Simulation summary

Sr(VO)2(PO4)2 [Fdd2]
functional: r2SCAN+U
crystallographic density D_x: 3.96 g/cc
energy relative to competing phases: -3 meV per atom